First-principles data

We ran GAM on ZrNiGe [Pnma] and found that its DOS near E<sub>F</sub> (about ±0.4 eV) is 0.518 states/eV per atom.

We ran r2SCAN+SOC on a Cd-for-Zn substitution (11-fold site) in Ir<sub>2</sub>AuZn<sub>4</sub> [Cmmm, No. 65] (1/16 substitution) and found that its DOS near E<sub>F</sub> (about ±0.4 eV) is 0.309 states/eV per atom.

When a Zr-for-Ti substitution in TiV<sub>2</sub>N [P4/nmm, No. 129] (1/8 substitution) is calculated with HSE, the DOS near E<sub>F</sub> (about ±0.4 eV) is 0.543 states/eV per atom.

When an As-for-Si substitution (5-fold site) in SrPdSi<sub>3</sub> [I4mm, No. 107] (1/27 substitution) is calculated with GGA-PBEsol, the DOS near E<sub>F</sub> (about ±0.4 eV) is 0.322 states/eV per atom.

We ran r2SCAN+SOC on a neutral Al-on-Ga antisite (site 1 of 2) in Ir4Ga3Al [P4/mmm] (32-atom cell) and found that its DOS near E<sub>F</sub> (about ±0.4 eV) is 0.304 states/eV per atom.

When La<sub>2</sub>ScRh<sub>4</sub>P<sub>3</sub> [P-4m2, No. 115] is calculated with GGA-PBEsol, the DOS near E<sub>F</sub> (about ±0.4 eV) is 0.575 states/eV per atom.

We ran HSE on a Fe-for-Rh substitution (next to 12 Rh) in TaRh<sub>7</sub> [Fm-3m, No. 225] (1/28 substitution) (remark: doubtful: the cells may be in different spin or electronic states, so their differences needn't come from the stated change) and found that its DOS near E<sub>F</sub> (about ±0.4 eV) is 0.600 states/eV per atom.

We ran optB86b-vdW on a neutral Ag monovacancy (site 2 of 3) in Ag<sub>5</sub>Al [P4/mmm, No. 123] (24-atom supercell) and found that its DOS near E<sub>F</sub> (about ±0.4 eV) is 0.304 states/eV per atom.

We ran GGA-PBEsol on a neutral O interstitial in Zr5Cu3 [P4/mmm] (32-atom cell) and found that its DOS near E<sub>F</sub> (about ±0.4 eV) is 0.843 states/eV per atom.

When a Hf-for-Zr substitution (site 2 of 2) in Zr<sub>4</sub>GaC<sub>2</sub>P [P-6m2, No. 187] (doped with 25% hafnium) is calculated with SCAN, the DOS near E<sub>F</sub> (about ±0.4 eV) is 0.352 states/eV per atom.

We ran GGA-PBEsol on Au substituting for Pd (site 3 of 3) in Sr2Pd4Sn3As [P-4m2] (1 in 16) and found that its DOS near E<sub>F</sub> (about ±0.4 eV) is 0.483 states/eV per atom.

We ran HISS on Sr2MgAg3Bi4 [P-4m2] and found that its DOS near E<sub>F</sub> (about ±0.4 eV) is 0.105 states/eV per atom.

We ran GGA-PBEsol on a neutral O monovacancy (site 4 of 8) in TiV<sub>3</sub>O<sub>8</sub> [Pm, No. 6] (24-atom supercell) and found that its DOS near E<sub>F</sub> (about ±0.4 eV) is 0.392 states/eV per atom, its spin polarization near E<sub>F</sub> is 56.20 %, its total magnetic moment per cell is 7.991 μ_B and its max. atomic spin moment m<sub>s</sub> is 1.136 μ_B.

We ran v2-sregTM on Mg<sub>6</sub>CoSn<sub>2</sub> [P-62m, No. 189] and found that its DOS near E<sub>F</sub> (about ±0.4 eV) is 0.457 states/eV per atom.

We ran GGA-PBEsol on a neutral Au-on-Ir antisite in Ti<sub>2</sub>Ir<sub>2</sub>Au [P4/mbm, No. 127] (30-atom supercell) and found that its DOS near E<sub>F</sub> (about ±0.4 eV) is 0.624 states/eV per atom.

When a neutral W-on-Nb antisite (site 3 of 3) in a sheet of Nb<sub>3</sub>WSe<sub>8</sub> (36-atom supercell) is calculated with rev-vdW-DF2, the DOS near E<sub>F</sub> (about ±0.4 eV) is 0.550 states/eV per atom.

When TiSn<sub>2</sub> [Fddd, No. 70] is calculated with r2SCAN+SOC, the DOS near E<sub>F</sub> (about ±0.4 eV) is 0.654 states/eV per atom.

When Ti<sub>2</sub>W<sub>5</sub> [R-3m, No. 166] is calculated with GGA-PBEsol, the DOS near E<sub>F</sub> (about ±0.4 eV) is 0.824 states/eV per atom, the Voigt–Reuss–Hill shear modulus is 93.14 GPa, the aggregate Young's modulus Y (VRH) is 248.9 GPa, the elastic stiffness coefficient c<sub>11</sub> is 371.3 GPa, the elastic stiffness coefficient c<sub>12</sub> is 197.5 GPa and the elastic stiffness coefficient c<sub>13</sub> is 185.3 GPa.

We ran r2SCAN+D3(BJ)-ATM+SOC on a neutral Hf monovacancy (site 3 of 3) in Hf<sub>3</sub>ZrSb<sub>2</sub>As<sub>2</sub> [P3m1, No. 156] (32-atom supercell) and found that its DOS near E<sub>F</sub> (about ±0.4 eV) is 0.396 states/eV per atom.

We ran GGA-PBEsol on Sc<sub>4</sub>PAsBi<sub>2</sub> [Imma, No. 74] and found that its DOS near E<sub>F</sub> (about ±0.4 eV) is 0.271 states/eV per atom.

When a neutral O monovacancy (10-fold site) in CaPuO<sub>4</sub> [R-3m, No. 166] (24-atom supercell) is calculated with r²SCAN (remark: doubtful), the DOS near E<sub>F</sub> (about ±0.4 eV) is 0.285 states/eV per atom and the spin polarization near E<sub>F</sub> is 100 %.

We ran r²SCAN on a W-for-Hf substitution in CrHfCN [P4/mmm, No. 123] (1/8 substitution) and found that its DOS near E<sub>F</sub> (about ±0.4 eV) is 0.234 states/eV per atom, its total magnetic moment per cell is 0.000 μ_B and its max. atomic spin moment m<sub>s</sub> is 2.607 μ_B.

We ran DFT-LDA on 1T-titanium(IV) selenide [P-3m1, No. 164] and found that its DOS near E<sub>F</sub> (about ±0.4 eV) is 0.371 states/eV per atom.

We ran r²SCAN on a neutral As monovacancy (next to 3 Ni) in Sr<sub>2</sub>NiCuAs<sub>2</sub> [P-6m2, No. 187] (24-atom supercell) (remark: doubtful) and found that its DOS near E<sub>F</sub> (about ±0.4 eV) is 0.426 states/eV per atom.

When WRu<sub>2</sub>Al [Fm-3m, No. 225] is calculated with HSE, the DOS near E<sub>F</sub> (about ±0.4 eV) is 0.888 states/eV per atom.

When neutral O in an interstitial position in Y<sub>3</sub>Zn<sub>11</sub> [C2/m, No. 12] (28-atom supercell) is calculated with MS-B86bl, the DOS near E<sub>F</sub> (about ±0.4 eV) is 0.398 states/eV per atom.

We ran r2SCAN+SOC on Cu substituting for Mo (10-fold site) in MoAl4 [Cm] (1 in 6) and found that its DOS near E<sub>F</sub> (about ±0.4 eV) is 0.304 states/eV per atom.

We ran BLYP on a Ta-for-Pt substitution in Pt<sub>2</sub>B [P6<sub>3</sub>/mmc, No. 194] (1/16 substitution) and found that its DOS near E<sub>F</sub> (about ±0.4 eV) is 0.483 states/eV per atom.

When a neutral Co monovacancy in TaCo<sub>2</sub>Ni [P4/mmm, No. 123] (32-atom supercell) is calculated with r²SCAN, the DOS near E<sub>F</sub> (about ±0.4 eV) is 0.408 states/eV per atom, the spin polarization near E<sub>F</sub> is -58.16 %, the total magnetic moment per cell is 5.858 μ_B and the max. atomic spin moment m<sub>s</sub> is 0.774 μ_B.

When a B-for-O substitution in cubic perovskite BaFeO<sub>3</sub> (1/24 substitution) is calculated with GGA-PBEsol, the DOS near E<sub>F</sub> (about ±0.4 eV) is 0.356 states/eV per atom, the spin polarization near E<sub>F</sub> is -35.78 %, the total magnetic moment per cell is 28.89 μ_B and the max. atomic spin moment m<sub>s</sub> is 3.332 μ_B.

We ran v2-sregTM on Ba<sub>2</sub>Sr<sub>2</sub>Ir<sub>2</sub>O<sub>9</sub> [P-3m1, No. 164] and found that its DOS near E<sub>F</sub> (about ±0.4 eV) is 0.365 states/eV per atom, its spin polarization near E<sub>F</sub> is -54.91 % and its max. atomic spin moment m<sub>s</sub> is 1.126 μ_B.

We ran HSE on a neutral Zr monovacancy in Zr<sub>3</sub>IrGa<sub>5</sub> [P31m, No. 157] (27-atom supercell) and found that its DOS near E<sub>F</sub> (about ±0.4 eV) is 0.243 states/eV per atom.